DFT results

| compound | symmetry | system | method | result |
|---|---|---|---|---|
| wurtzite GaSb | P63mc | -3% biaxial strain in the (10-10) plane, other dimensions held | DFT-PBEsol | average nearest-neighbor distance 2.589 Å; shortest Sb–neighbor distance in the first coordination shell 2.589 Å; longest center-to-vertex distance in the Sb coordination polyhedron 2.602 Å |
| HfTiN2 | P4/mmm, tetragonal | - | DFT (r2SCAN) | average volume per atom 11 Å^3/atom |
| Ni2ZnGe | Fm-3m | - | RPBE | average volume per atom 13 Å^3/atom |
| Hf3ZrN4 | Pm-3m, cubic | - | DFT (r2SCAN) | average volume per atom 12 Å^3/atom |
| HfZrCN | P4/mmm, tetragonal | - | DFT (r2SCAN) | E_form -1.6 eV atom⁻¹ |
| MnPtTe2 | P-3m1, trigonal | - | DFT-PBEsol | magnetic moment per atom 0.9 μB per atom |
| ZrWS3Te | P3m1, trigonal | - | SCAN | electronic DOS in a window of about ±0.2 eV centered on the Fermi energy 0.596 states/eV per atom |
| NaBaZrBiO6 | F-43m, cubic | on the lattice of NaBaZrNbO6 | LDA (VWN) | computed bandgap energy 2.2 eV |